Ir2Si(100) (Pnma)/SiGe(110) (F-43m) junction by r2SCAN+rVV10 => shortest distance across 2.29 Å, interface dipole -0.09 eV
AlAsSb (Sb content 56.25%)/InGaAs (In content 37.5%) interface, (001) orientation, at the in-plane lattice constant of InP by HSE06 with spin–orbit coupling => electron barrier from the first layer into the second -0.858 eV, hole barrier from the first layer into the second -0.020 eV, theoretical first layer's gap 1.480 eV, theoretical second layer's gap 0.602 eV
a-Al0.8Si0.2O1.6 on a 4H-SiC substrate by r2SCAN with hybrid band edges (remark: a learned potential made the glass; this method failed a lab check: barrier for electrons) => electron barrier 1.298 eV
amorphous-SiO2/mostly crystalline HfO2 interface with an oxide layer of Pb and Cs in a 75:25 ratio by r2SCAN with HSE06's opening (remark: a learned potential made the glass) => theoretical slab gap 3.871 eV
As in place of Si at the interface of NiSi(100) on Si(111), 1.3×10¹⁴ per cm² by r2SCAN meta-GGA (remark: a nearly equal site gives another shift; the contact is strongly strained; an idealized interface; this method failed its lab check) => energy relative to the main interface site (in place of Si, in the interior of Si) 0.51 eV, energy relative to the main interface site (in place of Si, in the sixth atomic layer of Si) 0.40 eV, energy relative to the main interface site (in place of Si, in the third atomic layer of Si) 0.10 eV, energy relative to the main interface site (in place of Si, in the first atomic layer of Si) 0.00 eV, energy relative to the main interface site (in place of Si, in the interior of NiSi) 0.64 eV
GeSe(001) (Pnma) covered by LaGa2(0001) (P6/mmm) by r2SCAN+rVV10 with HSE06 band edges (remark: this method failed a lab check: a barrier's change between two metals on one substrate) => electron barrier 0.68 eV, hole barrier 0.65 eV
Fdd2 Ag2O3(010) on Pbcn MgTe2O5(001) by r2SCAN+rVV10 with HSE06 band edges => valence offset (film less substrate) -1.20 eV, conduction offset (film less substrate) -2.77 eV
ZrO2(100) (Pca21)/W(100) (Im-3m) junction by r2SCAN+rVV10 (remark: this method missed its lab check) => static permittivity of the film along the normal 20.9
Zr9S2(001) (I41/amd)/ZrSe2(0001) (P-3m1) junction by r2SCAN+rVV10 => shortest distance across 2.59 Å, interface dipole -1.59 eV
KLaTe2(0001) (R-3m)/InSe(0001) (R3m) by r2SCAN+rVV10 with HSE06 band edges => valence offset (film less substrate) 1.55 eV, conduction offset (film less substrate) 2.39 eV
InTe(111) (Fm-3m)/Sn2S3(001) (Pnma) junction by r2SCAN+rVV10 => shortest distance across 2.56 Å, interface dipole -0.60 eV
CaMg2As2(0001) (P-3m1)/Nd2O3(0001) (P-3m1) by r2SCAN+rVV10 with HSE06 band edges (remark: 4f levels left out) => valence offset (film less substrate) 2.92 eV, conduction offset (film less substrate) -0.51 eV